Simulation summary

With HSE06 (relaxed in HSE06), we obtain for H_i in low-density a-InGaZnO4 (ρ = 4.75 g/cm³) (remark: a learned potential made the glass; not checked against measurements; in r2SCAN it would probably ionise first at some sites) a std. dev. of the lowest single-hop energy barrier over sites, H migration among metal sites, charge state -1 of 0.34 eV. Calculations on the 8-formula-unit anatase TiO2 cell containing 2 Al_Ti and 1 oxygen vacancy (V_O) (lowest arrangement found, (101) film at -2% biaxial strain, space group P-1) with r2SCAN+rVV10 (remark: not checked against measurements; the anatase cell is partly reconstructed; functionals give different space groups; for one orientation of the dopants) yield a VBM O fraction of 0.96 and a relative contribution of Ti orbitals to the CB edge of 0.97. With HSE06 (partly with r2SCAN force constants) + T-matrix and Boltzmann transport, we obtain for La_Ga in beta-Ga2O3 (C2/m, No. 12) (octahedral Ga position, charge q = 0, defect density 1e20 cm⁻³) (remark: the same calculation in r2SCAN missed its lab check; the longest shear waves are probably too slow) a mean phonon-defect scattering rate τ⁻¹ at 1 THz from the force-constant perturbation VK alone of 0.82 ns⁻¹. Calculations on zincblende GaN with 12.5% Ti and 4.17% charge-compensating vacancies on the cation sublattice (relaxed lattice parameters and positions (zero stress), one Ga40Ti6N48 SQS, no configurational averaging) with HSE06 on r2SCAN+rVV10 geometries (remark: not checked against measurements) yield a VBM position with the wurtzite VBM as zero, anion-aligned of 0.03 eV and a ΔEc relative to wurtzite (anion-aligned) of -0.15 eV. With optB88-vdW//r2SCAN+rVV10, we obtain for the reaction Ru(EtCp)2 → C14H17Ru* + H* (by C-H scission, on the surface's metal atoms; Ru(EtCp)2 = bis(ethylcyclopentadienyl)ruthenium) at a full inhibitor layer of 1,3-dimethylimidazol-2-ylidene (bound by IMe → C5H7N2* + ½ H2; 3.4 per nm²), less one molecule per cell, on bare TiN(100) (1.78 nm² cell) (remark: not checked against measurements; a higher saddle may lie on the way; an unconfirmed saddle) an ETS − E(separated reactants) of 0.87 eV, an ETS − EIS, with the adsorbed state as initial state (IS) of 2.03 eV and a transition-state energy difference between the inhibited and uninhibited surfaces (inhibited − uninhibited, each at its best site) of 0.66 eV. With r2SCAN+rVV10, we obtain for a freestanding anatase-phase (I41/amd) TiO2 nanosheet with (001) faces and 6 cation layers (6 adsorbed HF per face in a 2×2 cell (57 Å²)) (remark: not checked against measurements; some molecules are loosely bound and turn easily; sensitive to the arrangement of H; the k-mesh can miss a band edge) an ionisation potential averaged over the two faces of 7.84 eV, an electron affinity averaged over both surfaces of 5.31 eV and a calculated bandgap energy (counting any surface states) of 2.53 eV. With r2SCAN+rVV10, we obtain for butane adsorbed on bare Cu(111) (undissociated, 1.14 molecules/nm²) a shortest nonbonded H···Cu distance between adsorbate H and surface Cu of 2.37 Å and a largest change in carbon-hydrogen bond length on adsorption of 0.010 Å. Calculations on the gas-phase dissociative electron attachment e⁻ + SnMe3(CH2tBu) → SnMe3⁻ + CH2tBu with B2GP-PLYP-D3(BJ)//ωB97X-D3(BJ) (remark: not checked against measurements) yield a thermodynamic threshold (T = 0 K) of 1.31 eV.